First-principles data

With r²SCAN, we obtain for Cu₆CeSi₂ (space group P4/mmm) a formation energy of -0.29 eV atom⁻¹.